| formula | space group | case | method | remark | result |
|---|---|---|---|---|---|
| Al3In3PAs5 | #6 | sulfur-on-arsenic substitution (SAs) (site 3 of 5), sublattice concentration 1/10 | LDA | doubtful: it includes the strain energy of another functional's geometry | substitution energy E_sub -0.25 eV |
| Ba3Al2GeSi | C2/c | - | PBEsol | - | calculated band-gap energy 0.00 eV |